DFT results

r2SCAN gives Li3PSe4 [Pmn21] an energy of formation of -0.90 eV per atom. r2SCAN+SOC gives Ti7P3 [P63mc] (remark: doubtful: it includes the strain energy of another functional's geometry) an energy of formation of -1.01 eV per atom. optB88-vdW gives HfZrTiSe6 [P312] (remark: doubtful: it includes the strain energy of another functional's geometry) an energy of formation of -1.36 eV per atom. TM predicts that Ge5Si4C3 [Pm] (remark: doubtful: it includes the strain energy of another functional's geometry) has an energy of formation of 0.37 eV per atom. PBEsol gives BeSiN2 [P3m1] an energy of formation of -1.14 eV per atom. PBEsol predicts that NbTaAl [P63/mmc] has an energy of formation of -0.16 eV per atom. OFR2 predicts that Ni2CuSn [P4/mmm] has an energy of formation of -0.11 eV per atom. HSE06+D3(BJ) predicts that PdGeS4 [P2/m] (remark: doubtful: it includes the strain energy of another functional's geometry) has an energy of formation of -0.37 eV per atom. HSE06 predicts that MoPd3 [R-3m] has an energy of formation of -0.05 eV per atom. RPA@r2SCAN predicts that SrSiS3 [Pm-3m] has an energy of formation of -1.10 eV per atom. MACE-MPA-0 (machine-learned potential) predicts that Na6Si2O7 [C2/m] has an energy of formation of -2.25 eV per atom. Experiment gives Na6Si2O7 (phase not stated) a formation enthalpy of -3632 kJ/mol (298 K). r2SCAN+rVV10 predicts that Mo3S2Se2Te2 [P3m1] (remark: doubtful: it includes the strain energy of another functional's geometry) has an energy of formation of -0.64 eV per atom.